BaAg2O2 (space group I41/amd, no. 141) by r2SCAN meta-GGA → elastic shear modulus 21 GPa, tensile modulus 57 GPa
Cs3(CN)2Cl (space group P-3m1, no. 164) by r2SCAN meta-GGA → elastic shear modulus 6 GPa, tensile modulus 17 GPa